Simulation summary

| Compound | Space group | Functional | Result |
|---|---|---|---|
| orthorhombic Hf-Zr-Co compound HfZr$_{5}$Co$_{6}$ | Immm, No. 71 | r2SCAN | Hf 5d partial density of states at the Fermi level per eV per Hf atom 0.53; Zr 4d partial density of states at the Fermi level per eV per Zr atom 0.65; Co 3d partial density of states at the Fermi level per eV per Co atom 0.19 |
| Ti3Ir2Zn3 | P-62m | r2SCAN | Ti 3d partial density of states at the Fermi level per eV per Ti atom 0.99; Ir 5d partial density of states at the Fermi level per eV per Ir atom 0.18; Zn 3d partial density of states at the Fermi level per eV per Zn atom 0.011 |
| orthorhombic Ca-Pd-Cd compound Ca$_{2}$Pd$_{2}$Cd | Immm, No. 71 | r2SCAN | Ca 3d partial density of states at the Fermi level per eV per Ca atom 0.35; Pd 4d partial density of states at the Fermi level per eV per Pd atom 0.11; Cd 4d partial density of states at the Fermi level per eV per Cd atom 0.009 |
| orthorhombic strontium zinc antimonide SrZnSb$_{2}$ | Pnma, No. 62 | r2SCAN+rVV10 | Sr 4d partial density of states at the Fermi level per eV per Sr atom 0.068; Zn 3d partial density of states at the Fermi level per eV per Zn atom 0.001; Sb 5s partial density of states at the Fermi level per eV per Sb atom 0.001; Sb 5p partial density of states at the Fermi level per eV per Sb atom 0.048 |